1. HfO2(-111) (monoclinic, fluorinated, F coverage 18.3 nm⁻²), surface Hf atom (bonded to 4 O and 4 F; 2.4 Å below the adsorbate-free surface's top heavy atom) beside reacted AlMe3 (split into CH3Al (on F) and C2H6 (with no bond to the surface)), at a coverage of 0.76/nm²: HSE06 ΔSCF on r²SCAN+rVV10 geometries (remark: its lab check passed, but had no case like this; the surface is metastable, as it has a lower form; other products may be lower; less sure, as electrons probably drifted into a level that the hole pulls down; less sure for a transition metal in a compound) binding energy offset of the hafnium 4f7/2 photoemission peak from the substrate's own peak -1.01 eV